Calculated properties

According to r²SCAN, the (112) surface of Ta5VRe4 (space group P4/mmm) has a specific surface energy of 3.4 J m⁻².

According to r2SCAN+rVV10, Sc₃In₃Te₄I₄(0001) (space group R3m) (remark: may be polar) has a specific surface energy of 0.2 J m⁻².

At the r2SCAN+rVV10 level, TiNb₂(111̄) (space group P2₁/m) shows a specific surface energy of 2.4 J m⁻².

At the r²SCAN level, the (0001) surface of ScTaBe7 (space group R-3m) shows a specific surface energy of 2.2 J m⁻².

According to r²SCAN, Ti₂MoSi(113) (space group Ama2) has a specific surface energy of 2.2 J m⁻².

According to r²SCAN, the (11-20) surface of HfZr2O3 (space group P-62m) has a specific surface energy of 1.8 J m⁻².

At the r2SCAN+rVV10 level, PaRu₃C(100) (space group Pm3̄m) shows a specific surface energy of 2.3 J m⁻².

At the r²SCAN level, RbYTe₂(0001) (space group P6₃/mmc) shows a specific surface energy of 0.4 J m⁻².

According to r2SCAN+rVV10, the (100) surface of HgZn3Te4 (space group Pmn21) has a specific surface energy of 0.3 J m⁻².

At the r²SCAN level, ZrTe(101̄0) (space group P6̄m2) shows a specific surface energy of 1.3 J m⁻².

At the r²SCAN level, T2-MgAl₂C₂(011̄2) (space group P3̄m1) shows a specific surface energy of 1.8 J m⁻².

At the r2SCAN+rVV10 level, LuS₂(112) (space group P2₁/c) shows a specific surface energy of 0.8 J m⁻².

At the r²SCAN level, LaScP₂O₂N₄(010) (space group C2/c) shows a specific surface energy of 1.0 J m⁻².

At the r²SCAN level, the (021) surface of Y4Sb3O12(AsO4) (space group C2) shows a specific surface energy of 1.2 J m⁻².

At the r²SCAN level, KFeS₂(010) (space group C2/c) shows a specific surface energy of 0.1 J m⁻².

According to r²SCAN, Ag₂BeSiTe₄(110) (space group I4̄) has a specific surface energy of 0.4 J m⁻².